We ran DFT-PBEsol on Ga6N5P (Cm) (+3% biaxial strain in the (001) plane) and found that its lattice constant a is 12.55 Å, its unit cell dimension b is 3.389 Å, its length of lattice vector c is 7.685 Å, its ρ_calc is 5.493 g/cm3, its ⟨d_NN⟩ is 2.000 Å and its distance from nitrogen to the closest atom in its first coordination shell is 1.956 Å.
When Sc3Al2N5 (R-3m) (+1.6% biaxial strain in the (0001) plane) is calculated with DFT-PBE, the lattice constant a is 3.136 Å, the length of lattice vector c is 37.27 Å, the ρ_calc is 4.063 g/cm3, the ⟨d_NN⟩ is 2.176 Å, the distance from aluminum to the closest atom in its first coordination shell is 2.134 Å and the distance from Al to its farthest first-shell neighbor is 2.136 Å.
We ran PBE+U on Rb2LaV2O7 (P-1) and found that its lattice constant a is 5.569 Å, its unit cell dimension b is 5.578 Å and its length of lattice vector c is 11.44 Å.
We ran DFT-PBE on Sn2Cu3Ag3 (#38) (ε_biax = -1% in the (010) plane) and found that its lattice constant a is 4.483 Å, its unit cell dimension b is 5.984 Å, its length of lattice vector c is 10.22 Å, its ρ_calc is 9.101 g/cm3, its ⟨d_NN⟩ is 2.749 Å and its distance from copper to the closest atom in its first coordination shell is 2.645 Å.